Simulation summary

Q: What does PET-OMat-S (machine-learned potential) give for Mg4Au5Cu in P4/mmm?
A: The formation energy is -0.51 eV per atom.